Formula; Symmetry; Functional; Remark; net magnetic moment μ [μ_B/atom]
monoclinic KBa8Pt4; C2/m; r²SCAN; the magnetic order is undecided; 0.03
Rb2AgLuF6; I4/m; HSE; -; 0.00